DFT results

optB86b-vdW on r²SCAN geometries gives vacancy-mediated hafnium diffusion in cubic ruthenium monoaluminide [Pm-3m] (on Al's site, paired with a vacancy of Al) (remark: not checked against measurements; a structure wasn't relaxed in its final electronic state; the vacancy wasn't relaxed in its final electronic state; in the lowest pair an atom of Ru has filled the Al vacancy and left its own site empty) an Eb(solute–vacancy), with Eb > 0 for attraction of 0.05 eV.
PBEsol on r²SCAN geometries gives vacancy-mediated indium diffusion in cubic columbium carbide [Fm-3m] (on Nb's site, paired with a vacancy of Nb) (remark: not checked against measurements; the ideal crystal is unstable in this method) an Eb(solute–vacancy), with Eb > 0 for attraction of -0.14 eV.
PBEsol on r²SCAN geometries predicts that vacancy-mediated aluminum diffusion in cubic ruthenium monosilicide [Pm-3m] (on Si's site, paired with a vacancy of Si) (remark: not checked against measurements) has an Eb(solute–vacancy), with Eb > 0 for attraction of -0.10 eV.
r2SCAN meta-GGA gives vacancy-mediated osmium diffusion in hexagonal molybdenum monocarbide [P-6m2] (on Mo's site, paired with a vacancy of Mo) (remark: not checked against measurements) an Eb(solute–vacancy), with Eb > 0 for attraction of 0.30 eV.
r2SCAN meta-GGA predicts that vacancy-mediated molybdenum diffusion in hexagonal vanadium(III) nitride [P-6m2] (on V's site, paired with a vacancy of V) (remark: not checked against measurements) has an Eb(solute–vacancy), with Eb > 0 for attraction of 0.46 eV.